Simulation summary

compound	symmetry	theory	remark	net magnetization [μB per atom]
VMoC	Pca2_1, #29	r²SCAN	-	0.00
Ba6Mg7F26	Immm	r2SCAN+rVV10	-	0.00
KTi12Ga3C6O6	P-62m, #189	r²SCAN	-	0.00
Sc3Mo2Pb2B8	P-6m2, #187	r²SCAN	-	0.00
Ni15O16	R-3m, #166	r²SCAN	the magnetic order is undecided	0.00
Ni2Cu2Zn3Ge	Pmmn, #59	r2SCAN+rVV10	-	0.00
KHfTi2N4	R3m	r²SCAN	-	0.00
CoCuBeSi	F-43m	r²SCAN	-	0.00
Nb6Ni16Ge3As4	R-3m, #166	r²SCAN	-	0.00
NdEuON	P4/mmm	r²SCAN	4f moments left out	1.72
magnesium	Fd-3m, #227	r2SCAN+rVV10	-	0.00
Ba2BiRhO5	Ima2, #46	r2SCAN+rVV10	-	0.00
Hf2ZrSe6	P-3m1, #164	r2SCAN+D4	-	0.00
Al6GeTcSi16O42(O2)3	P1	r2SCAN+rVV10	the magnetic order is undecided	0.04
Sc2HfO5	Cmcm, #63	HSE	-	0.00
Li3InSe2Cl2	P-4m2, #115	r2SCAN+rVV10	-	0.00